First-principles data

- (110) surface of tungsten with a 2×1 superstructure of oxygen in threefold hollows at half-monolayer coverage, surface W atom (bonded to O and 10 W, and to Si of the adsorbate; 1.1 Å below the adsorbate-free surface's top heavy atom) beside the adsorbed product of the step SiH3(NiPr2) → SiH3* + NiPr2*, adsorbed at an areal density of 0.88/nm²: r2SCAN+rVV10 (remark: the product may have lower forms) d_W-O 2.14 Å, shortest W-W bond distance 2.63 Å, longest W–W bond length 3.23 Å, surface–adsorbate W–Si bond length 2.62 Å
- breakup of surface-bound Mo(C6H6) into surface-bound Mo and C6H6 fragments on (321)-oriented molybdenum predosed with oxygen to a surface density of 16.2 atoms/nm², cell cross-section 1.11 nm^2: harmonic transition-state theory on r2SCAN+rVV10//rev-vdW-DF2 (remark: the same calculation in rev-vdW-DF2 missed its lab check on clean surfaces' barriers; the surface itself rearranges; the layer rearranges into a higher form than its reference, and a lower one may exist; a lower path may have been missed; only an estimate, as no saddle converged) log10 of the reverse rate constant in s⁻¹ at 300 °C, per site at unit coverages 12.3